We ran DFT-LDA on hexagonal lanthanum oxysulphide (+6.75% shear strain between [11-20] and [1-100]) and found that its energy relative to the unstrained cell is 13.46 meV/atom and its shear stress is 3.338 GPa.

When HfSiC₂ (space group P6₃mc) (+1.6% biaxial strain in the (0001) plane) is calculated with GGA-PBE, the energy relative to the unstrained cell is 5.962 meV/atom and the mean in-plane stress, positive in tension is 4.851 GPa.

When MgInAlO₄ (space group Imma) (-1% uniaxial strain along [001]) is calculated with BLYP, the energy relative to the unstrained cell is 0.513 meV/atom and the uniaxial stress, positive in tension is -1.309 GPa.

We ran r2SCAN+D4 on BiSbSTe₂ (space group R3m) (+1% biaxial strain in the (0001) plane) and found that its energy relative to the unstrained cell is 1.494 meV/atom and its mean in-plane stress, positive in tension is 0.786 GPa.

We ran MACE-MPA-0 (machine-learned potential) on CaAgO₂ (space group Cmme) (-1.2% uniaxial strain along [001]) and found that its energy relative to the unstrained cell is 0.629 meV/atom and its uniaxial stress, positive in tension is -1.220 GPa.

We ran PET-MAD-S 1.6+D3(BJ) (machine-learned potential) on aluminium nitride (space group Fm3̄m) (-3% biaxial strain in the (001) plane) and found that its energy relative to the unstrained cell is 23.81 meV/atom and its mean in-plane stress, positive in tension is -16.90 GPa.

When AgTe (space group Pnma) (-3.6% biaxial strain in the (001) plane, other dimensions held) is calculated with PET-OMAD-S+D3(BJ) (machine-learned potential) (remark: doubtful: it relaxed to a cell whose proportions differ from the given one's by over 8%), the energy relative to the unstrained cell is 30.91 meV/atom and the mean in-plane stress, positive in tension is -6.563 GPa.

When ordered Zr₀.₇₅Ti₀.₂₅O₂ (space group I4̄2m) (+1.5% biaxial strain in the (001) plane, other dimensions held) is calculated with MACE-MPA-0 (machine-learned potential), the energy relative to the unstrained cell is 8.254 meV/atom and the mean in-plane stress, positive in tension is 7.453 GPa.

We ran Stillinger-Weber (force field) on zinc-blende ZnSe (+1.2% uniaxial strain along [110]) and found that its energy relative to the unstrained cell is 0.776 meV/atom and its uniaxial stress, positive in tension is 0.938 GPa.

When cadmium monosulfide (space group P6₃mc) (+1.5% uniaxial strain along [0001]) is calculated with GGA-PBEsol, the energy relative to the unstrained cell is 1.119 meV/atom and the uniaxial stress, positive in tension is 1.063 GPa.

We ran GGA-PBEsol on Mn6GaAl (space group Cmmm) (+2.4% biaxial strain in the (001) plane, other dimensions held) (remark: doubtful) and found that its energy relative to the unstrained cell is 13.67 meV/atom.

We ran DFT-LDA on germanium(II) fluoride (space group Pnma) (+3% biaxial strain in the (010) plane) and found that its energy relative to the unstrained cell is 3.211 meV/atom and its mean in-plane stress, positive in tension is 1.141 GPa.

We ran SevenNet-l3i5 (machine-learned potential) on SrCaRu₂O₆ (space group Imm2) (-0.75% uniaxial strain along [100]) and found that its energy relative to the unstrained cell is 0.310 meV/atom and its uniaxial stress, positive in tension is -1.099 GPa.

We ran SevenNet-l3i5 (machine-learned potential) on calcium metavanadate (space group C2/m) (+0.5% uniaxial strain along [001]) and found that its energy relative to the unstrained cell is 0.059 meV/atom and its uniaxial stress, positive in tension is 0.251 GPa.

When Sr₂TiSnO₆ (space group Fm3̄m) (+1% biaxial strain in the (001) plane) is calculated with PET-MAD-S 1.6 (machine-learned potential), the energy relative to the unstrained cell is 2.730 meV/atom and the mean in-plane stress, positive in tension is 3.412 GPa.

When α-quartz silicon(IV) oxide (space group P3₁21) (+2.4% biaxial strain in the (0001) plane) is calculated with PET-OMat-S (machine-learned potential), the energy relative to the unstrained cell is 4.076 meV/atom and the mean in-plane stress, positive in tension is 1.971 GPa.

When In2AlN3 (space group P3m1) (+2% biaxial strain in the (0001) plane, other dimensions held) is calculated with MACE-MPA-0+D3(BJ) (machine-learned potential), the energy relative to the unstrained cell is 9.975 meV/atom and the mean in-plane stress, positive in tension is 5.549 GPa.

When Na3FeO4 (space group Pmn21) (+1.6% biaxial strain in the (001) plane, other dimensions held) is calculated with MACE-MPA-0 (machine-learned potential), the energy relative to the unstrained cell is 1.894 meV/atom and the mean in-plane stress, positive in tension is 1.375 GPa.

We ran GFN1-xTB (tight binding) on 8H-carborundum (-1% biaxial strain in the (0001) plane) and found that its energy relative to the unstrained cell is 3.536 meV/atom and its mean in-plane stress, positive in tension is -5.096 GPa.

We ran rVV10 on trigonal GST147 (+1% biaxial strain in the (0001) plane) and found that its energy relative to the unstrained cell is 1.332 meV/atom and its mean in-plane stress, positive in tension is 0.644 GPa.

When NaSi₂N₃ (space group Cmc2₁) (-0.8% uniaxial strain along [010]) is calculated with GGA-PBEsol, the energy relative to the unstrained cell is 0.635 meV/atom and the uniaxial stress, positive in tension is -2.281 GPa.

When ordered Sn₀.₂₅Ge₀.₇₅O₂ (space group P2) (+1% uniaxial strain along [001]) is calculated with PET-OMat-S (machine-learned potential), the energy relative to the unstrained cell is 0.881 meV/atom and the uniaxial stress, positive in tension is 2.768 GPa.

When ordered W₀.₅Mo₀.₅O₃ (space group Amm2) (-2% biaxial strain in the (001) plane) is calculated with revPBE, the energy relative to the unstrained cell is 9.390 meV/atom and the mean in-plane stress, positive in tension is -5.027 GPa.

When a nanosheet of Pt₃TeSSe₄ (+0.8% uniaxial strain along a shortest lattice vector) is calculated with PET-OMat-S (machine-learned potential), the energy relative to the unstrained cell is 0.414 meV/atom and the uniaxial stress, positive in tension is 0.429 N/m.

We ran r2SCAN meta-GGA on strontium cerium oxide (space group P3m1) (-3% biaxial strain in the (0001) plane, other dimensions held) and found that its energy relative to the unstrained cell is 30.09 meV/atom and its mean in-plane stress, positive in tension is -11.27 GPa.

We ran PET-MAD-S 1.6 (machine-learned potential) on TaNbC (space group P3m1) (-0.75% biaxial strain in the (0001) plane) and found that its energy relative to the unstrained cell is 2.088 meV/atom and its mean in-plane stress, positive in tension is -3.232 GPa.

We ran PET-OMAD-S (machine-learned potential) on ordered Hf₀.₃₇₅Ti₀.₆₂₅N (space group Pmmm) (+1.6% uniaxial strain along [100], other dimensions held) and found that its energy relative to the unstrained cell is 4.401 meV/atom and its uniaxial stress, positive in tension is 8.416 GPa.

We ran r2SCAN meta-GGA on stannite Cu₂HgGeS₄ (space group I4̄2m) (+0.75% biaxial strain in the (001) plane) and found that its energy relative to the unstrained cell is 0.576 meV/atom and its mean in-plane stress, positive in tension is 0.616 GPa.

We ran PET-OMat-S (machine-learned potential) on a nanosheet of CaH₂O₂ (+1.5% biaxial strain in its plane) and found that its energy relative to the unstrained cell is 1.903 meV/atom and its mean in-plane stress, positive in tension is 0.864 N/m.

We ran r2SCAN meta-GGA on Hg₂ZnTe₃ (space group C2) (-2% biaxial strain in the (100) plane) and found that its energy relative to the unstrained cell is 2.351 meV/atom and its mean in-plane stress, positive in tension is -0.628 GPa.

We ran GFN1-xTB (tight binding) on InAl₂BP₄ (space group P3m1) (+1.5% uniaxial strain along [0001]) and found that its energy relative to the unstrained cell is 2.089 meV/atom and its uniaxial stress, positive in tension is 2.211 GPa.

When ordered Si₀.₅Ge₀.₅ (space group Ama2) (+1.6% uniaxial strain along [100]) is calculated with r2SCAN meta-GGA, the energy relative to the unstrained cell is 2.533 meV/atom and the uniaxial stress, positive in tension is 2.444 GPa.